Computed values

formula  space group  method  calculated band gap [eV]
K₂PuO₃  C2/m, monoclinic  HSE06  2.7
K3ScPu2S6  C2/m  HSE06  2.5
RbK2AlSb2  Ibam  HSE06  1.3
K2LiInMo3O12  P21  HSE06  5.3
Cs₃Mg₂CoH₉  C2/m, monoclinic  HSE06  1.0
CuMoO₄-III  -  HSE06  3.2
hexagonal Cu₃P  -  HSE06  0.0
Ca₃Ge₂N₂  P2₁/m, monoclinic  HSE06  0.0
La₂Zn₂SbAsO₂  P4mm, tetragonal  HSE06  0.9
KUBr₆  C2/m, monoclinic  r²SCAN+rVV10  1.6
K₂Ni₃F₈  C2/m, monoclinic  HSE06  6.0
Na₄LiPu₃O₁₂  Im3̄m, cubic  HSE06  2.3
Sr5In2N4  Cmce  HSE06  0.0
Cu₂NpCl₆  P2₁/c, monoclinic  HSE06  2.3
Ba3Sr3As4P2  P-62m  HSE06  0.9
Sr₂AgIn  Fm3̄m, cubic  r2SCAN  0.0
Sr₃RhBi₃  C2/m, monoclinic  HSE06  0.0
Li₂BiNpTe₄  P2/m, monoclinic  HSE06  1.6
C₂₆H₃₆NiO₄P₂  P1̄, triclinic  HSE06  3.3
MgSc₂Nb₃N₆  C2/m, monoclinic  r2SCAN  0.0
CaPdSeO₆  P312, trigonal  r2SCAN  2.1
PbYCuO₃  Cmcm, orthorhombic  HSE06  3.0
V₃Cr₃C  Fd3̄m, cubic  r2SCAN  0.0
BaGeS₃  P2₁/c, monoclinic  HSE06  2.6
AcMgTcO6  P312  HSE06  2.4
Mg₃NiRh₂Sn₃  P6̄2m, hexagonal  HSE06  0.0
Zr₂Ni₃Rh₃  Pmmm, orthorhombic  r2SCAN  0.0
RhPt₂B  Cm, monoclinic  r2SCAN  0.0
Au₂S  P4/nmm, tetragonal  HSE06  0.3
Ti₃WN₄  Pm3̄m, cubic  HSE06  0.0
MnSc₂HfS₆  R3, rhombohedral  HSE06  2.5
K₂TaI₂Br₄  P1̄, triclinic  r²SCAN+rVV10  0.4